Calculated properties

* transition state of the gas-phase protolysis WH2Cp2 + HCl → WHCp2Cl + H2, singlet path: ωB97X-D3(BJ) breaking W–H bond length 2.34 angstrom, Mayer bond order of the scissile tungsten–hydrogen bond 0.18, breaking H–Cl bond length 2.19 angstrom, Mayer bond order of the scissile hydrogen–chlorine bond 0.05, W···Cl separation in the nascent bond 3.13 angstrom, W–Cl Mayer bond order (forming bond) 0.46
* gas-phase ligand exchange WH2Cp2 + AlH3 → WH3Cp + AlH2Cp: ωB97X-D3(BJ) (remark: a ground state's spin is unsure) newly formed W–H bond distance in product 1 1.74 angstrom, BO_Mayer(W–H) of the new bond in product 1 0.94, q_W (Hirshfeld, product 1) 0.27 e
* gaseous WHF3: PBE0-D3(BJ) W-H bond length (central atom to ligand) 1.665 angstrom, W-F bond length (central atom to ligand) 1.855 angstrom, IAO atomic charge at the W center 1.57 e, QTAIM charge on the central W 2.24 e
* gaseous WHCl⁺, quartet, cation of: chlorohydridotungsten: ωB97X-D3(BJ) distance between W and H 1.679 angstrom, distance between W and Cl 2.149 angstrom, Cl–W–H valence angle 111 °